Computed values

At the LC-ωPBE-D3(BJ)/SMD//B3LYP-D4 level, H2O2-mediated oxidation of the silicon model compound SiH(SiH3)2–H at the Si–H bond in aqueous solution (4 additional explicit water molecules, 1 M etchant, single-step oxidation, alternative to the lowest pathway found) (remark: this method missed its lab check) shows a maximum Gibbs energy rise from the reactants or any minimum to a later transition state at 25 °C of 201.1 kJ mol⁻¹.
According to DFT (r2SCAN), an O atom (bonded to 4 In; 2.63 Å from the defect) at interstitial H (charge -1; as a hydroxyl; nearest metals Zn at 2.5 Å, In at 2.6 Å, In at 2.8 Å, In at 2.9 Å and In at 3.3 Å) in In-Ga-Zn oxide (amorphous, 10:1:1 metal atomic ratio) (remark: not checked against measurements; a learned potential made the glass; it may ionize in a larger cell; metals trap two of the electrons, and in HSE06 such forms are almost never as stable as charge +1; without the cell's charged background, about 0.2 eV higher per unit of positive charge; with the core hole its sign may differ) has an O 1s XPS binding energy shift (initial-state approximation) referenced to the mean of all O sites in the defect-free film of 0.22 eV and an initial-state ΔBE(O 1s) vs. the same atom without the defect of 0.14 eV.
At the level of a mean-field microkinetic model on rev-vdW-DF2 (worse than guessing on published processes), thermal-mode ALD Rh on Rh(100) (precursor: Rh(CH2CHCH2)(CO)2, co-reactant: H2O) (doses: 10 Pa for 2 s then 100 Pa for 10 s, with 5 s purges) (remark: this model missed its lab check; the model has no sink for the precursor's carbon, so any that stays limits growth; saturation is unsure, as dense layers rebuild the surface; rests on which adsorbates are assumed to crowd each other; the precursor may go on decomposing, so the real window may end far lower; the film may be impure) shows a T_low of the atomic layer deposition window, scanned from 50 to 400 °C of 225 °C.
According to r²SCAN molecular dynamics, the recoil ejection of Hf from the surface of hydroxylated monoclinic HfO2(-111), with 2.3 terminal OH and 2.3 bridging OH per nm², then modified (OH replaced by Cl: 0.8 per nm²) (kick along the outward normal to the Hf atom, which has 6 Hf-O and 1 Hf-Cl bonds to the surface and lies 1.91 Å below the highest atom, 1.31 nm² cell at 0 K, one trajectory after a recoil of 23.75 eV, the departing fragment being the kicked atoms with any ligands that hung on them, less any that have broken away) has a departing fragment's kinetic energy normal to the surface at 126.85 fs of 0.90 eV, a departing fragment's kinetic energy normal to the surface at 176.4 fs of 2.25 eV and a departing fragment's kinetic energy normal to the surface at 207.65 fs of 2.54 eV.
At the r²SCAN+rVV10 level, Pca2₁ HfO2 with 6.25% Sc on cation sites, compensated by vacancies on 1.56% of O sites (epitaxially strained to the (111) plane of the polar phase at +2% biaxial strain, in its own lowest-energy orientation, single Hf30Sc2O63 SQS) (remark: not checked against measurements) shows an energy relative to the polar orthorhombic Pca2_1 film of 0.0 meV per formula unit.
At the DFT (r2SCAN) level, a Re atom occupying a Mo lattice site in MoN in #62 shows a Bader charge on Re of 1.38 e, a Re magnetic moment of 0 μB, a defect relaxation volume of -0.3 Å³, a shortest rhenium-nitrogen distance of 2.14 Å and a shortest rhenium-molybdenum distance of 2.65 Å.
According to LAK on r²SCAN geometries, GaSb:Se (F-43m, N_Se = 2.7×10²⁰ cm⁻³, 1.56% of Sb sites) (ordered doping with neutral centers, lattice parameters constrained to undoped r2SCAN+rVV10 values, excluding spin-orbit coupling) (remark: the same calculation in HSE06 missed its lab check; the sampled k-points may miss some valleys) has an ε_F − ε_v of 1.097 eV, an increase in the optical absorption threshold energy of 0.374 eV, a m*_opt (electrons) of 0.166 m₀ and an unscreened free-carrier plasma energy of 1.51 eV.
According to LDA on r²SCAN+rVV10 geometries, a substrate-free Hf0.5Zr0.5O2 film 5 cation layers thick, cut parallel to the (211) plane of the antipolar Pbca crystal (indexed with a = 10.0 Å, b = 5.2 Å, c = 5.1 Å, alternating Hf/Zr planes, +3% in-plane biaxial strain, unpassivated) (remark: not checked against measurements) has an energy of the equally strained parent crystal relative to the unstrained bulk monoclinic (P21/c) phase of 134.1 meV per cation.
According to ωB97M-V//ωB97X-D3(BJ), the gas-phase formation of SiH2ISiCl3 and SiCl3I from SiH2I2 and Si2Cl6 by silylation (remark: not checked against measurements; a lower saddle may exist) has an enthalpic barrier at 298 K from infinitely separated reactants along the singlet reaction path of 283.2 kJ mol⁻¹.
According to DFT-PBEsol, a single titanium atom on the (100) face of palladium (remark: the adatom is metastable, as it's lower once it enters or rearranges the surface) has an energy change on swapping places with a surface atom of -0.436 eV.
At the DFT (r2SCAN) level, dissolved Zn in NbN in P-6m2 (rich limits set by the pure elements or spontaneous vacancies, ignoring other compounds) (remark: not checked against measurements) shows an activation energy for interstitial diffusion at equilibrium under Nb-rich conditions, referenced to the most stable site of 7.37 eV and an activation energy for interstitial diffusion at equilibrium under N-rich conditions, referenced to the most stable site of 10.03 eV.
At the DFT (r2SCAN) level, TiO2 in #141 (anatase, pulled along [001] with all other stresses relaxed to zero) (remark: past the first instability in r2SCAN) shows an ε_trans along [100] at ε_axial = +17.5% of -5.1 %, an ε_trans along [100] at ε_axial = +20% of -5.7 %, an ε_trans along [100] at ε_axial = +22.5% of -6.3 % and an ε_trans along [100] at ε_axial = +25% of -6.9 %.
According to r²SCAN on r²SCAN+rVV10 geometries, a surface N atom (bonded to 3 Al, and to Ti of the adsorbate; level with the adsorbate-free surface's top heavy atom) beside the adsorbed product of the step Ti(NMe2)4 → Ti(NMe2)3* + NMe2* on bare AlN (10-10) substrate (surface concentration Γ = 1.08 nm⁻²) (remark: the product may have lower forms) has a N Bader charge (ground state) of -2.13 e and a Bader atomic charge q(N) in the core-hole final state, hole charge counted of -1.66 e.
At the DD-PBE0 level, the Cl_O defect in a-In-Ga-Zn-O with a cation ratio of In:Ga:Zn = 1:4:1 (at an O position whose bonds measured 1.83 and 1.87 Å to Ga and 2.25 Å to In before the defect was introduced) (remark: a learned potential made the glass; not checked against measurements; one site in one model) shows a Fermi level, counted upwards from the conduction band minimum, at which the ion takes two electrons and parts into a neutral O vacancy and a distant ion (charge +1) of -0.38 eV.
According to DFT (r2SCAN), (101) cleavage of Ti2N in #136 (anti-rutile-type structure, cut between atomic planes 1.05 Å apart, with Ti outermost on both sides) (remark: r2SCAN probably overstates the clean faces' magnetism) has a rigid-body separation energy E_sep at a crack opening of 1.05 Å of 3.257 J/m2, a rigid-body separation energy E_sep at a crack opening of 1.4 Å of 4.067 J/m2, a rigid-body separation energy E_sep at a crack opening of 1.9 Å of 4.609 J/m2, a rigid-body separation energy E_sep at a crack opening of 2.6 Å of 5.008 J/m2, a rigid-body separation energy E_sep at a crack opening of 3.6 Å of 5.293 J/m2 and a rigid separation energy in the large-separation limit of 5.449 J/m2.
At the RPBE on rescaled r²SCAN geometries level, Ar at an interstitial site in IrO2 in #136 (at 1 bar Ar, assuming no compound formation) (remark: not checked against measurements) shows a common logarithm of the equilibrium Ar-to-host atom ratio in solid solution at 100 °C of -134.5, a common logarithm of the equilibrium Ar-to-host atom ratio in solid solution at 400 °C of -77.8 and a common logarithm of the equilibrium Ar-to-host atom ratio in solid solution at 800 °C of -51.6.